Q: What does RPBE on rescaled r2SCAN geometries give for an extra O atom in amorphous W2C (in one cell, at the most stable site, with nearby atoms W 2.04, W 2.07, W 2.09, W 2.10 Å away, without zero-point energy) (remark: not checked against measurements; a learned potential made the glass)?
A: The lowest site solution energy per atom referenced to gaseous O2 in its triplet state is -1.34 eV.

Q: What does RPBE on rescaled r2SCAN geometries give for one additional O atom incorporated in an amorphous Ta75Si25 matrix (in one cell, at the most stable site, with nearby atoms Ta 2.13, Ta 2.17, Ta 2.19, Ta 2.21, Ta 2.22, Ta 2.47 Å away, without zero-point energy) (remark: not checked against measurements; a learned potential made the glass)?
A: The lowest site solution energy per atom referenced to gaseous O2 in its triplet state is -3.35 eV.

Q: What does DFT-r2SCAN give for one additional O atom incorporated in an amorphous WSi2 matrix (single cell, lowest-energy site, Si neighbors at 1.76, 1.77 and 1.77 Å, no ZPE) (remark: not checked against measurements; a learned potential made the glass)?
A: The lowest site solution energy per atom referenced to gaseous O2 in its triplet state is -3.39 eV.

Q: What does PBEsol on rescaled r2SCAN geometries give for an extra Cl atom in amorphous Ta36Si14N50 (in one cell, at the most stable site, with nearby atoms Ta 2.62, Ta 2.82, Si 2.86, N 2.87, N 2.89, N 2.90, Ta 2.95, Ta 2.97, Ta 3.25 Å away, without zero-point energy) (remark: not checked against measurements; a most stable site has a host atom moved to another place, and a lower one may have been missed; a learned potential made the glass)?
A: The energy of solution per solute atom at the most favorable site with respect to gas-phase Cl2 is -0.94 eV.